Calculated properties

PBEsol gives MoCo2Ni in I-4m2 an elastic constant C12 of 229.0 GPa, an elastic constant C13 of 203.2 GPa, an elastic constant C33 of 403.9 GPa, an elastic constant C44 of 164.2 GPa, a largest spin moment on one atom of 0.712 μB and a Poisson's ratio (Hill average) of 0.296.